First-principles data

orthorhombic AsAuRb2 (Cmcm, No. 63) by DFT-PBE → energy of formation -0.49 eV per atom
M-type lutetium tantalate by r2SCAN+rVV10 → energy of formation -3.58 eV per atom
2H-tungsten ditelluride by r2SCAN+D4 → energy of formation -0.07 eV per atom [experiment: WTe2 (Pmn21): formation enthalpy = -38 kJ/mol (single crystal, 298.15 K, fluorine combustion calorimetry)]
orthorhombic CrGe2O6 (Pmn21, No. 31) by r2SCAN+U → energy of formation -1.96 eV per atom
ZrSe2 (Pnnm) by DFT-PBE → energy of formation -1.22 eV per atom
monoclinic silver metavanadate (C2/c, No. 15) by DFT-PBE → energy of formation -1.70 eV per atom
hexagonal AgCaPb (P63/mmc, No. 194) by DFT (r2SCAN) → energy of formation -0.43 eV per atom
orthorhombic lead(II) oxide (Cmcm, No. 63) by rev-vdW-DF2 → energy of formation -1.16 eV per atom [experiment: PbO (red, II, P4/nmm): formation enthalpy = -52.4 kcal/mol]
Ag2SrGeS4 (Pmn21) by DFT (r2SCAN) → energy of formation -0.84 eV per atom
tetragonal Ba2BiIO3 (P4/nmm, No. 129) by r2SCAN+rVV10 → energy of formation -2.22 eV per atom
A15 AlMo3 (Pm-3n, No. 223) by DFT (r2SCAN) → energy of formation -0.26 eV per atom
tetragonal AsMn2Se (I41/amd, No. 141) by DFT (r2SCAN) → energy of formation -0.59 eV per atom
SrAlGe (P63/mmc) by DFT (r2SCAN) → energy of formation -0.54 eV per atom
hexagonal CsSe3Ta (P63/mmc, No. 194) by hybrid DFT (HSE06) → energy of formation -1.09 eV per atom
tetragonal Cs2F7Fe (I4/mmm, No. 139) by hybrid DFT (HSE06) → energy of formation -2.22 eV per atom
trigonal AlBSc (P-3m1, No. 164) by DFT (r2SCAN) → energy of formation -0.49 eV per atom
KBe4AsSe3 (Amm2) by r2SCAN+rVV10 → energy of formation -0.78 eV per atom
Ag2Sr3O4Br2 (I4/mmm) by rev-vdW-DF2 → energy of formation -1.83 eV per atom
tetragonal CaMnO4Sr (I4mm, No. 107) by r2SCAN+U → energy of formation -2.75 eV per atom
orthorhombic BaN4Ta2 (Cmcm, No. 63) by DFT (r2SCAN) → energy of formation -1.17 eV per atom
orthorhombic As2PSi3 (Amm2, No. 38) by DFT (r2SCAN) → energy of formation -0.12 eV per atom
tetragonal LiN2Ta (I41/amd, No. 141) by DFT (r2SCAN) → energy of formation -1.28 eV per atom
orthorhombic LiO6OsRh2 (Pmn21, No. 31) by DFT (r2SCAN) → energy of formation -1.16 eV per atom
Cs4Ba2As2Te (I4/mmm) by DFT-PBE → energy of formation -0.84 eV per atom